Relaxed structures from a DFT study of Ni on In's site at the In core of the 30° Shockley partial in InP (F-43m)

They can include metastable forms and reference structures, such as a clean host or a free molecule. Learned potentials proposed many of the starting structures, and made any amorphous part.

The defect in the perfect supercell (In287NiP288, charge +1, net moment 2 μB), relaxed in r2SCAN:
576
Lattice="21.7031 -20.4618 0 21.7031 20.4618 0 0 0 16.707" pbc="T T T"
P 21.704 -17.904 -0.001
In 24.116 -17.05 -0.001
P 16.882 -14.499 -0.001
P 24.12 -14.491 -0.001
In 19.294 -13.643 -0.001
In 26.532 -13.637 -0.001
P 12.059 -11.087 0
P 19.295 -11.084 -0.001
In 14.47 -10.233 0
In 21.707 -10.229 0
P 14.471 -7.673 0
P 21.712 -7.67 0
In 9.644 -6.823 0
In 16.883 -6.82 0
In 24.125 -6.82 0
P 9.646 -4.264 0
P 16.881 -4.26 0
P 24.118 -4.261 0
In 4.822 -3.411 -0.001
In 12.057 -3.41 0
In 19.293 -3.406 0
In 26.53 -3.411 -0.001
P 4.823 -0.852 -0.001
P 12.057 -0.85 -0.001
P 26.528 -0.853 0
P 40.992 -0.856 -0.001
P 19.291 -0.846 0
In 7.234 0.001 -0.001
In 14.468 0.003 0
In 21.704 0.003 0.001
In 28.94 -0.004 -0.002
P 7.236 2.561 -0.001
P 14.468 2.564 -0.001
P 21.702 2.561 0
P 28.939 2.554 0
In 9.646 3.415 -0.001
In 16.877 3.421 0
In 24.115 3.411 0
In 31.353 3.398 -0.001
In 38.584 3.403 -0.001
P 9.649 5.976 0
P 24.114 5.969 0
P 31.352 5.958 0
In 19.291 6.827 -0.001
In 26.526 6.819 0
In 33.762 6.815 0
P 19.287 9.384 -0.001
P 26.525 9.377 0
In 21.699 10.232 -0.001
In 28.937 10.226 0
P 28.935 12.786 0
In 24.107 13.641 0
P 24.112 16.199 -0.001
In 34.975 -6.828 2.018
In 20.5 -17.05 2.088
P 20.502 -14.492 2.088
P 27.733 -14.494 2.088
In 15.677 -13.645 2.087
In 22.913 -13.639 2.088
P 15.678 -11.085 2.088
P 22.916 -11.08 2.087
P 30.145 -11.083 2.088
In 10.852 -10.235 2.089
In 18.089 -10.23 2.088
In 25.329 -10.228 2.086
P 10.851 -7.675 2.089
P 18.091 -7.671 2.088
P 25.346 -7.67 2.081
P 32.563 -7.673 2.081
In 13.264 -6.822 2.089
In 20.503 -6.818 2.089
In 27.765 -6.822 2.074
P 6.027 -4.265 2.088
P 13.264 -4.262 2.088
P 20.499 -4.258 2.089
P 27.742 -4.265 2.084
P 34.972 -4.27 2.08
In 8.439 -3.412 2.088
In 15.675 -3.408 2.089
In 22.912 -3.408 2.089
In 30.154 -3.419 2.083
In 37.379 -3.412 2.086
P 1.203 -0.854 2.087
P 8.44 -0.852 2.087
P 30.15 -0.861 2.083
P 37.38 -0.854 2.087
P 15.674 -0.848 2.088
P 22.91 -0.85 2.089
In 3.615 -0.001 2.087
In 10.851 0.002 2.088
In 18.085 0.007 2.089
In 25.322 0 2.089
In 32.568 -0.033 2.073
In 39.79 0 2.088
P 32.564 2.532 2.08
P 3.617 2.557 2.087
P 10.851 2.562 2.087
P 18.083 2.568 2.088
P 25.321 2.558 2.089
P 39.792 2.558 2.088
In 6.028 3.41 2.088
In 13.261 3.417 2.087
In 20.497 3.415 2.089
In 27.733 3.407 2.088
In 34.969 3.401 2.086
P 13.26 5.978 2.086
P 20.494 5.973 2.089
P 27.732 5.966 2.089
P 34.969 5.961 2.087
In 8.44 6.822 2.089
In 22.907 6.823 2.089
In 30.145 6.813 2.088
In 15.662 6.853 2.074
P 15.652 9.421 2.059
P 22.905 9.381 2.089
P 30.144 9.373 2.089
In 10.852 10.232 2.088
In 18.073 10.242 2.081
In 25.318 10.23 2.089
P 18.042 12.798 2.059
P 25.313 12.788 2.088
In 20.465 13.643 2.074
In 27.727 13.638 2.089
P 20.49 16.2 2.085
In 22.904 17.05 2.086
P 14.457 12.799 4.147
P 21.705 -17.903 4.176
In 24.116 -17.051 4.176
P 16.884 -14.493 4.176
P 24.116 -14.493 4.176
In 19.296 -13.639 4.176
In 26.527 -13.641 4.177
P 12.06 -11.088 4.176
P 19.297 -11.08 4.176
P 26.529 -11.083 4.176
In 14.472 -10.232 4.177
In 21.709 -10.228 4.176
In 28.94 -10.233 4.176
P 14.472 -7.673 4.177
P 21.716 -7.669 4.174
P 28.948 -7.675 4.175
In 9.642 -6.824 4.178
In 16.885 -6.819 4.178
In 24.131 -6.82 4.171
In 31.359 -6.823 4.173
P 9.645 -4.265 4.176
P 16.882 -4.259 4.177
P 24.122 -4.262 4.175
P 31.355 -4.266 4.175
P 38.583 -4.261 4.176
In 4.819 -3.413 4.176
In 12.056 -3.41 4.177
In 19.293 -3.404 4.178
In 26.534 -3.414 4.174
In 33.766 -3.42 4.172
P 4.821 -0.855 4.176
P 12.057 -0.851 4.176
P 26.532 -0.855 4.175
P 33.768 -0.862 4.174
P 40.996 -0.851 4.176
P 19.291 -0.844 4.178
In 0.001 0.001 4.176
In 7.232 -0.002 4.176
In 14.467 0.005 4.176
In 21.704 0.004 4.178
In 28.945 -0.007 4.174
In 36.177 -0.002 4.176
P 7.233 2.557 4.176
P 14.466 2.565 4.175
P 21.702 2.563 4.178
P 28.943 2.552 4.175
P 36.176 2.556 4.176
In 9.644 3.41 4.177
In 16.874 3.429 4.172
In 24.115 3.411 4.178
In 31.357 3.393 4.171
In 38.587 3.411 4.176
P 9.645 5.968 4.177
P 16.867 5.992 4.167
P 24.112 5.97 4.178
P 31.355 5.955 4.174
In 12.054 6.824 4.177
In 19.284 6.83 4.174
In 26.526 6.819 4.178
In 33.764 6.815 4.176
P 12.056 9.381 4.176
P 19.279 9.389 4.171
P 26.523 9.377 4.178
In 14.464 10.242 4.171
In 21.694 10.236 4.174
In 28.937 10.225 4.178
P 21.679 12.794 4.166
P 28.933 12.784 4.178
In 16.87 13.643 4.17
In 24.097 13.64 4.172
P 24.109 16.198 4.175
In 19.29 17.053 4.176
In 20.5 -17.05 6.265
P 20.5 -14.492 6.265
P 27.732 -14.494 6.265
In 15.679 -13.641 6.265
In 22.911 -13.639 6.265
P 15.679 -11.082 6.265
P 22.913 -11.081 6.265
P 30.144 -11.084 6.265
In 10.853 -10.236 6.265
In 18.091 -10.228 6.265
In 25.324 -10.231 6.265
P 10.852 -7.676 6.265
P 18.095 -7.669 6.265
P 25.33 -7.673 6.265
P 32.559 -7.675 6.265
In 13.264 -6.821 6.265
In 20.51 -6.817 6.266
In 27.741 -6.822 6.265
In 34.967 -6.821 6.265
P 6.024 -4.266 6.264
P 13.264 -4.262 6.265
P 20.502 -4.258 6.265
P 27.738 -4.265 6.265
P 34.971 -4.265 6.264
In 8.437 -3.413 6.265
In 15.675 -3.406 6.265
In 22.916 -3.41 6.265
In 30.149 -3.414 6.265
In 37.381 -3.409 6.264
P 1.206 -0.852 6.264
P 8.438 -0.855 6.265
P 22.913 -0.851 6.265
P 30.149 -0.857 6.265
P 37.381 -0.852 6.264
P 15.673 -0.846 6.265
In 3.617 -0.001 6.265
In 10.849 -0.001 6.265
In 18.082 0.014 6.265
In 25.326 -0.002 6.265
In 32.561 -0.009 6.265
In 39.792 0.002 6.265
P 32.562 2.549 6.265
P 3.618 2.557 6.265
P 10.85 2.558 6.265
P 18.078 2.576 6.265
P 25.324 2.556 6.265
P 39.792 2.56 6.265
In 6.028 3.409 6.265
In 13.26 3.414 6.265
In 20.493 3.419 6.265
In 27.737 3.405 6.265
In 34.971 3.408 6.265
P 13.26 5.972 6.265
P 20.489 5.978 6.265
P 27.734 5.963 6.265
P 34.971 5.966 6.265
In 8.439 6.82 6.265
In 15.668 6.833 6.265
In 22.903 6.825 6.265
In 30.149 6.808 6.265
P 15.665 9.392 6.265
P 22.898 9.384 6.265
P 30.146 9.369 6.265
In 10.851 10.229 6.265
In 18.078 10.237 6.265
In 25.313 10.231 6.265
P 18.072 12.795 6.265
P 25.303 12.789 6.264
In 20.486 13.644 6.265
In 27.72 13.637 6.265
P 20.495 16.201 6.264
In 22.906 17.052 6.265
P 21.705 -17.903 8.353
In 24.116 -17.051 8.354
P 16.884 -14.493 8.354
P 24.116 -14.493 8.354
In 19.296 -13.639 8.354
In 26.527 -13.641 8.354
P 12.06 -11.087 8.354
P 19.297 -11.08 8.354
P 26.529 -11.083 8.354
In 14.472 -10.232 8.354
In 21.709 -10.228 8.355
In 28.941 -10.232 8.354
P 14.472 -7.673 8.353
P 21.716 -7.669 8.356
P 28.948 -7.674 8.355
In 9.643 -6.824 8.352
In 16.885 -6.819 8.353
In 24.131 -6.82 8.36
In 31.359 -6.822 8.358
P 9.645 -4.265 8.353
P 16.882 -4.259 8.353
P 24.122 -4.262 8.355
P 31.355 -4.266 8.354
P 38.583 -4.261 8.353
In 4.819 -3.413 8.354
In 12.056 -3.41 8.353
In 19.293 -3.404 8.352
In 26.534 -3.414 8.356
In 33.766 -3.419 8.356
P 4.821 -0.854 8.354
P 12.057 -0.851 8.354
P 26.532 -0.855 8.355
P 33.768 -0.861 8.355
P 40.996 -0.851 8.353
P 19.291 -0.844 8.351
In 0.001 0.001 8.353
In 7.232 -0.002 8.354
In 14.467 0.005 8.354
In 21.704 0.004 8.352
In 28.945 -0.007 8.356
In 36.177 -0.002 8.354
P 7.234 2.557 8.354
P 14.466 2.565 8.354
P 21.702 2.562 8.351
P 28.943 2.552 8.355
P 36.176 2.556 8.354
In 9.644 3.41 8.353
In 16.874 3.429 8.358
In 24.115 3.411 8.352
In 31.357 3.394 8.359
In 38.587 3.411 8.354
P 9.645 5.968 8.353
P 16.867 5.993 8.364
P 24.113 5.97 8.351
P 31.355 5.955 8.356
In 12.054 6.824 8.353
In 19.284 6.83 8.356
In 26.526 6.819 8.352
In 33.764 6.815 8.354
P 12.056 9.381 8.354
P 19.279 9.389 8.358
P 26.523 9.377 8.351
In 14.464 10.242 8.36
In 21.694 10.236 8.356
In 28.937 10.225 8.352
P 14.457 12.799 8.382
P 21.679 12.794 8.363
P 28.933 12.784 8.351
In 16.87 13.643 8.359
In 24.097 13.641 8.357
P 24.109 16.198 8.354
In 19.29 17.054 8.353
In 20.5 -17.05 10.442
P 20.502 -14.491 10.442
P 27.733 -14.493 10.442
In 15.677 -13.645 10.443
In 22.914 -13.638 10.443
P 15.678 -11.085 10.442
P 22.917 -11.08 10.443
P 30.145 -11.082 10.443
In 10.852 -10.234 10.441
In 18.089 -10.23 10.442
In 25.329 -10.228 10.444
P 10.851 -7.675 10.441
P 18.091 -7.671 10.442
P 25.346 -7.67 10.449
P 32.563 -7.673 10.449
In 13.264 -6.822 10.441
In 20.504 -6.817 10.442
P 6.027 -4.265 10.441
P 13.264 -4.262 10.441
P 20.5 -4.258 10.441
P 27.742 -4.265 10.446
P 34.972 -4.269 10.448
In 8.439 -3.411 10.442
In 15.675 -3.408 10.442
In 22.912 -3.408 10.442
In 30.154 -3.419 10.447
In 37.379 -3.412 10.443
P 1.204 -0.853 10.442
P 8.44 -0.852 10.442
P 30.15 -0.861 10.446
P 37.38 -0.854 10.442
P 15.674 -0.848 10.441
P 22.91 -0.85 10.441
In 3.616 -0.001 10.442
In 10.851 0.002 10.442
In 18.085 0.007 10.441
In 25.323 0 10.441
In 39.79 0 10.441
P 32.563 2.533 10.449
P 3.617 2.558 10.442
P 10.851 2.562 10.443
P 18.083 2.568 10.441
P 25.321 2.558 10.441
P 39.792 2.558 10.442
In 6.028 3.41 10.442
In 13.261 3.418 10.443
In 20.497 3.415 10.441
In 27.734 3.407 10.442
In 34.969 3.401 10.444
P 13.26 5.979 10.444
P 20.495 5.973 10.441
P 27.733 5.966 10.441
P 34.969 5.961 10.443
In 8.44 6.822 10.441
In 22.908 6.822 10.441
In 30.146 6.813 10.442
P 22.905 9.381 10.441
P 30.144 9.373 10.441
In 10.852 10.233 10.443
In 18.073 10.242 10.449
In 25.318 10.23 10.441
P 25.313 12.788 10.441
In 27.727 13.638 10.441
P 20.49 16.2 10.443
In 22.904 17.051 10.443
In 27.765 -6.822 10.457
In 34.974 -6.826 10.512
In 32.568 -0.033 10.456
In 15.661 6.854 10.457
P 15.651 9.422 10.471
P 18.041 12.799 10.47
In 20.465 13.644 10.456
P 21.704 -17.904 12.53
In 24.116 -17.05 12.531
P 16.882 -14.499 12.531
P 24.12 -14.491 12.531
In 19.294 -13.643 12.531
In 26.532 -13.637 12.532
P 12.059 -11.087 12.53
P 19.295 -11.083 12.531
P 26.538 -11.078 12.533
In 14.471 -10.233 12.53
In 21.707 -10.229 12.531
In 28.95 -10.225 12.535
P 14.471 -7.673 12.53
P 21.712 -7.67 12.53
P 28.989 -7.668 12.548
In 9.644 -6.823 12.53
In 16.883 -6.819 12.53
In 24.125 -6.82 12.531
P 9.646 -4.264 12.53
P 16.881 -4.26 12.53
P 24.119 -4.261 12.53
P 31.361 -4.271 12.537
P 38.576 -4.266 12.532
In 4.822 -3.411 12.53
In 12.057 -3.41 12.53
In 19.293 -3.406 12.53
In 26.53 -3.411 12.532
P 4.823 -0.852 12.53
P 12.057 -0.85 12.53
P 26.528 -0.853 12.53
P 33.775 -0.904 12.548
P 40.992 -0.855 12.53
P 19.291 -0.846 12.529
In -0.002 0 12.531
In 7.234 0.002 12.53
In 14.468 0.004 12.53
In 21.704 0.003 12.53
In 28.94 -0.004 12.531
In 36.172 -0.016 12.534
P 36.174 2.545 12.532
P 7.236 2.561 12.53
P 14.468 2.564 12.53
P 21.703 2.561 12.529
P 28.94 2.554 12.53
In 9.646 3.416 12.531
In 16.877 3.421 12.53
In 24.115 3.411 12.53
In 31.353 3.398 12.531
In 38.584 3.403 12.531
P 9.649 5.976 12.53
P 16.876 5.983 12.531
P 24.114 5.969 12.529
P 31.352 5.959 12.53
In 12.057 6.832 12.533
In 19.291 6.827 12.53
In 26.526 6.819 12.53
In 33.762 6.815 12.53
P 12.058 9.394 12.534
P 19.288 9.384 12.53
P 26.525 9.377 12.529
In 21.7 10.232 12.53
In 28.938 10.227 12.53
P 21.693 12.79 12.531
P 28.935 12.786 12.529
In 24.107 13.641 12.53
P 24.112 16.199 12.53
In 19.286 17.049 12.533
In 31.421 -6.828 12.576
In 33.791 -3.48 12.573
In 14.444 10.307 12.566
In 16.804 13.64 12.565
P 14.341 12.886 12.743
In 20.492 -17.061 14.618
P 20.497 -14.5 14.618
P 27.748 -14.478 14.619
In 15.677 -13.644 14.619
In 22.909 -13.643 14.619
P 15.677 -11.085 14.618
P 22.913 -11.084 14.619
P 30.181 -11.048 14.619
In 10.852 -10.235 14.619
In 18.089 -10.231 14.619
In 25.326 -10.23 14.619
In 32.594 -10.16 14.619
P 10.852 -7.675 14.618
P 18.09 -7.671 14.619
P 25.335 -7.672 14.619
P 32.81 -7.584 14.618
In 13.264 -6.822 14.619
In 20.503 -6.818 14.619
In 27.75 -6.823 14.619
Ni 34.967 -6.82 14.618
P 34.973 -4.531 14.617
P 6.028 -4.264 14.618
P 13.264 -4.262 14.618
P 20.499 -4.259 14.619
P 27.737 -4.264 14.619
In 37.329 -3.474 14.618
In 8.439 -3.411 14.618
In 15.675 -3.408 14.619
In 22.912 -3.409 14.619
In 30.149 -3.416 14.618
P 1.207 -0.85 14.618
P 8.44 -0.852 14.618
P 22.909 -0.85 14.618
P 30.147 -0.857 14.618
P 37.359 -0.9 14.618
P 15.675 -0.848 14.618
In 3.62 0.004 14.618
In 10.851 0.001 14.618
In 18.085 0.007 14.619
In 25.322 0 14.619
In 32.563 -0.02 14.618
In 39.773 -0.027 14.618
P 32.56 2.541 14.618
P 39.782 2.538 14.618
P 3.624 2.564 14.618
P 10.852 2.562 14.618
P 18.084 2.567 14.618
P 25.321 2.558 14.618
In 6.035 3.422 14.618
In 13.262 3.415 14.619
In 20.497 3.414 14.618
In 27.733 3.408 14.619
In 34.968 3.402 14.618
P 13.262 5.976 14.618
P 20.496 5.972 14.618
P 27.732 5.966 14.618
P 34.969 5.962 14.618
In 8.458 6.847 14.619
In 15.669 6.836 14.619
In 22.908 6.822 14.618
In 30.145 6.813 14.619
P 15.668 9.398 14.618
P 22.906 9.38 14.618
P 30.144 9.373 14.618
In 18.082 10.237 14.618
In 25.319 10.23 14.618
P 18.072 12.793 14.618
P 25.314 12.789 14.618
In 20.485 13.644 14.618
In 27.728 13.639 14.618
P 20.495 16.201 14.618
In 22.908 17.053 14.618
P 14.341 12.884 16.493
P 26.538 -11.079 16.705
In 28.949 -10.225 16.703
P 28.989 -7.668 16.689
In 31.421 -6.829 16.662
P 31.361 -4.272 16.699
P 38.576 -4.267 16.703
In 33.791 -3.481 16.663
P 33.775 -0.906 16.688
In -0.002 -0.001 16.705
In 36.172 -0.016 16.702
P 36.174 2.544 16.704
P 16.876 5.982 16.705
In 12.057 6.832 16.704
P 12.059 9.393 16.704
In 14.445 10.306 16.672
P 21.693 12.79 16.705
In 16.804 13.639 16.672
In 19.285 17.048 16.703
